compound & case & method & remark & average tail tilt angle from the surface normal [deg] \\
\hline
Co(0001) (clean surface) & ordered monolayer of the carboxylic acid C7H6O2 (R-COOH → RCOO* + ½ H2, R = phenyl), Γ = 4.76 molecules nm⁻², 2/cell & rev-vdW-DF2 & this kind of calculation missed its lab check; such tilts were far too large & 1 \\
SiO2(0001) (α-quartz, 9.7 geminal SiOH/nm²) & ordered monolayer of the aminosilane C16H21NSi (O-H* + R-SiMe2(NMe2) → O-SiMe2R* + HNMe2, R = biphenyl-4-yl), Γ = 1.95 molecules nm⁻², 2/cell & rev-vdW-DF2 & this kind of calculation missed its lab check; such tilts were far too large & 60.5 \\
Ta(110) (clean surface) & ordered monolayer of the phosphonic acid C6H7O3P (R-PO(OH)2 → RPO3H* + ½ H2, R = phenyl), Γ = 5.21 molecules nm⁻², 2/cell & rev-vdW-DF2 & this kind of calculation missed its lab check; such tilts were far too large; a proton has passed between the heads, so the equation gives their average form & 11.5 \\
Cu(100) (clean surface) & ordered monolayer of the phosphonic acid C8H19O3P (R-PO(OH)2 → RPO3* + H2, R = octyl), Γ = 4.51 molecules nm⁻², 2/cell & rev-vdW-DF2 & this kind of calculation missed its lab check; such tilts were far too large & 36 \\
clean TiN(100) & ordered monolayer of the carboxylic acid C9H18O2 (R-COOH → RCOO* + ½ H2, R = octyl), Γ = 3.2 molecules nm⁻², 2/cell & rev-vdW-DF2 & this kind of calculation missed its lab check; such tilts were far too large & 56.5 \\
bare Mo(110) & ordered monolayer of the phosphonic acid C4H11O3P (R-PO(OH)2 → RPO3H* + ½ H2, R = butyl), 4.09 molecules per nm², 2 per cell & rev-vdW-DF2 & this kind of calculation missed its lab check; such tilts were far too large & 46 \\
bare monoclinic HfO2(001) & ordered monolayer of the sulfonic acid C18H38O3S (R-SO3H → RSO3* + H*, R = octadecyl, H* on a surface anion), 2.53 molecules per nm², 2 per cell & rev-vdW-DF2 & this kind of calculation missed its lab check; such tilts were far too large; includes a rearrangement of the surface & 62 \\
Pt(111) (clean surface) & ordered monolayer of the thiol C12H10S (R-SH → RS* + ½ H2, R = biphenyl-4-yl), Γ = 5 molecules nm⁻², 2/cell & rev-vdW-DF2 & this kind of calculation missed its lab check; such tilts were far too large & 16.5 \\